Computed values

With r2SCAN+rVV10, we obtain for tetragonal PdCaN in P4/mmm a calculated density of 5.54 g cm⁻³, an energy above the lowest-energy combination of other phases of 60 meV atom⁻¹, a cohesion energy of 4.47 eV/atom and a D(E$_F$) of 0.52 per eV per atom. With PBE, we obtain for Li2NiAl3 in R-3m a calculated density of 2.71 g cm⁻³, an energy above the lowest-energy combination of other phases of 130 meV atom⁻¹, a cohesion energy of 3.29 eV/atom and a D(E$_F$) of 0.33 per eV per atom. With r2SCAN+rVV10, we obtain for triclinic Hg$_5$K$_2$Se$_6$ in P1 a calculated density of 7.00 g cm⁻³, an energy above the lowest-energy combination of other phases of 40 meV atom⁻¹ and a cohesion energy of 2.20 eV/atom. With r2SCAN, we obtain for KCuO2 in Cmcm a calculated density of 2.83 g cm⁻³ and an energy above the lowest-energy combination of other phases of 76 meV atom⁻¹. With r2SCAN, we obtain for MgPd2Sn in Cmcm a calculated density of 8.37 g cm⁻³, an energy above the lowest-energy combination of other phases of 101 meV atom⁻¹, a cohesion energy of 3.86 eV/atom and a D(E$_F$) of 0.27 per eV per atom. Calculations on cubic Rh$_3$La$_4$ in I$\bar{4}$3d with r2SCAN yield a calculated density of 7.91 g cm⁻³, an energy above the lowest-energy combination of other phases of -5 meV atom⁻¹, a cohesion energy of 5.31 eV/atom and a D(E$_F$) of 0.73 per eV per atom. Calculations on monoclinic Sm$_2$VO$_8$P in Pc with r2SCAN yield a calculated density of 5.68 g cm⁻³ and an energy above the lowest-energy combination of other phases of 31 meV atom⁻¹. With r2SCAN+rVV10, we obtain for monoclinic BiLaO$_2$Te in C2/m a calculated density of 8.04 g cm⁻³, an energy above the lowest-energy combination of other phases of 19 meV atom⁻¹ and a cohesion energy of 5.17 eV/atom.